First-principles data

formula	theory	remark	result
Ag diffusion in the Ir bulk	r²SCAN	this method missed its lab check	activation enthalpy of diffusion, including any defect formation enthalpy 4.04 eV
intergranular diffusion of Mg in fcc Rh along the (321)[-111] symmetric tilt CSL boundary (Σ7)	GGA-PBEsol	the same calculation in r2SCAN missed its lab check	Q = E_f + Em along [-111] (E_f = 0 if no defect must form) 1.85 eV; Q = E_f + Em along [1-45] (E_f = 0 if no defect must form) 2.17 eV; change in diffusion activation energy from bulk to boundary (direction of lowest activation energy) -2.07 eV; Qgb − Qv + E_seg (minimum over directions, E_seg < 0 for segregation) -2.27 eV
B diffusion along the Σ13 (31-40)[0001] symmetric tilt grain boundary in hcp Ru	GGA-PBEsol	the same calculation in r2SCAN missed its lab check	Q = E_f + Em along [0001] (E_f = 0 if no defect must form) 1.26 eV; Q = E_f + Em along [5-720] (E_f = 0 if no defect must form) 2.58 eV; change in diffusion activation energy from bulk to boundary (direction of lowest activation energy) -0.55 eV; Qgb − Qv + E_seg (minimum over directions, E_seg < 0 for segregation) -2.51 eV